Calculations on USnN in P4/nmm with r2SCAN meta-GGA yield a width of the photon-energy range with hyperbolic dispersion of 0.00 eV and a mean imaginary part of the interband dielectric function from 800 to 2500 nm of 27.
Calculations on PtGa in P6$_{3}$/mmc, no. 194 with r2SCAN meta-GGA yield a width of the photon-energy range with hyperbolic dispersion of 0.00 eV and a mean imaginary part of the interband dielectric function from 800 to 2500 nm of 7.8.
Calculations on CaPtAl$_{2}$ in Cmcm, no. 63 with r2SCAN meta-GGA yield a width of the photon-energy range with hyperbolic dispersion of 0.00 eV and a mean imaginary part of the interband dielectric function from 800 to 2500 nm of 30.
With r2SCAN meta-GGA, we obtain for Ba$_{5}$LaPd$_{4}$ in C2/m, no. 12 a width of the photon-energy range with hyperbolic dispersion of 0.00 eV and a mean imaginary part of the interband dielectric function from 800 to 2500 nm of 22.
With r2SCAN meta-GGA, we obtain for Ni6SiB2 in Immm a width of the photon-energy range with hyperbolic dispersion of 0.00 eV and a mean imaginary part of the interband dielectric function from 800 to 2500 nm of 50.
Calculations on Nb$_{3}$WMo$_{8}$ in Immm, no. 71 with r2SCAN meta-GGA yield a width of the photon-energy range with hyperbolic dispersion of 0.00 eV and a mean imaginary part of the interband dielectric function from 800 to 2500 nm of 32.
Calculations on Ag$_{3}$ZnGa$_{12}$ in P4/mmm, no. 123 with r2SCAN meta-GGA yield a width of the photon-energy range with hyperbolic dispersion of 0.00 eV and a mean imaginary part of the interband dielectric function from 800 to 2500 nm of 55.
Calculations on Cu$_{4}$AlSi in Cmcm, no. 63 with r2SCAN meta-GGA yield a width of the photon-energy range with hyperbolic dispersion of 0.00 eV and a mean imaginary part of the interband dielectric function from 800 to 2500 nm of 33.
Calculations on Ca$_{2}$IrCu$_{3}$ in R$\bar{3}$m, no. 166 with r2SCAN meta-GGA yield a width of the photon-energy range with hyperbolic dispersion of 0.00 eV and a mean imaginary part of the interband dielectric function from 800 to 2500 nm of 36.
With r2SCAN meta-GGA, we obtain for La$_{2}$Rh$_{3}$In in R$\bar{3}$m, no. 166 a width of the photon-energy range with hyperbolic dispersion of 0.00 eV and a mean imaginary part of the interband dielectric function from 800 to 2500 nm of 35.
Calculations on Y4RuAu in C2/c with r2SCAN meta-GGA yield a width of the photon-energy range with hyperbolic dispersion of 0.00 eV and a mean imaginary part of the interband dielectric function from 800 to 2500 nm of 36.
With r2SCAN meta-GGA, we obtain for TaRu$_{3}$ in Pnma, no. 62 a width of the photon-energy range with hyperbolic dispersion of 0.00 eV and a mean imaginary part of the interband dielectric function from 800 to 2500 nm of 81.
With r2SCAN meta-GGA, we obtain for Ti$_{6}$Ge$_{2}$Sb in P$\bar{6}$2m, no. 189 a width of the photon-energy range with hyperbolic dispersion of 0.00 eV and a mean imaginary part of the interband dielectric function from 800 to 2500 nm of 40.
With r2SCAN+rVV10, we obtain for La4Se3S in Cmmm a width of the photon-energy range with hyperbolic dispersion of 0.00 eV and a mean imaginary part of the interband dielectric function from 800 to 2500 nm of 15.
With r2SCAN meta-GGA, we obtain for La$_{4}$Ru$_{2}$In$_{5}$ in P2/m, no. 10 a width of the photon-energy range with hyperbolic dispersion of 0.00 eV and a mean imaginary part of the interband dielectric function from 800 to 2500 nm of 46.
Calculations on SrNiPtAl$_{5}$ in Imm2, no. 44 with r2SCAN meta-GGA yield a width of the photon-energy range with hyperbolic dispersion of 0.00 eV and a mean imaginary part of the interband dielectric function from 800 to 2500 nm of 34.
With r2SCAN+U, we obtain for AgNi$_{2}$AuO$_{4}$ in P$\bar{6}$m2, no. 187 a width of the photon-energy range with hyperbolic dispersion of 0.00 eV and a mean imaginary part of the interband dielectric function from 800 to 2500 nm of 7.6.
Calculations on HfNb$_{3}$ in Cmcm, no. 63 with r2SCAN meta-GGA yield a width of the photon-energy range with hyperbolic dispersion of 0.00 eV and a mean imaginary part of the interband dielectric function from 800 to 2500 nm of 59.
With r2SCAN meta-GGA, we obtain for YPt2Al3 in C2/m a width of the photon-energy range with hyperbolic dispersion of 0.00 eV and a mean imaginary part of the interband dielectric function from 800 to 2500 nm of 45.
With r2SCAN meta-GGA, we obtain for La$_{2}$Rh$_{2}$Cd in P4/mbm, no. 127 a width of the photon-energy range with hyperbolic dispersion of 0.00 eV and a mean imaginary part of the interband dielectric function from 800 to 2500 nm of 41.
Calculations on La$_{3}$Au$_{4}$Ga$_{7}$ in C2/m, no. 12 with r2SCAN meta-GGA yield a width of the photon-energy range with hyperbolic dispersion of 0.00 eV and a mean imaginary part of the interband dielectric function from 800 to 2500 nm of 54.
Calculations on Cu$_{2}$PS$_{4}$ in I$\bar{4}$2m, no. 121 with r2SCAN meta-GGA yield a width of the photon-energy range with hyperbolic dispersion of 0.00 eV and a mean imaginary part of the interband dielectric function from 800 to 2500 nm of 4.5.
Calculations on Sr$_{6}$Pd$_{2}$Zn in P$\bar{3}$1m, no. 162 with r2SCAN meta-GGA yield a width of the photon-energy range with hyperbolic dispersion of 0.00 eV and a mean imaginary part of the interband dielectric function from 800 to 2500 nm of 33.
With r2SCAN meta-GGA, we obtain for CeNiB$_{4}$ in I4/mmm, no. 139 a width of the photon-energy range with hyperbolic dispersion of 0.00 eV and a mean imaginary part of the interband dielectric function from 800 to 2500 nm of 34.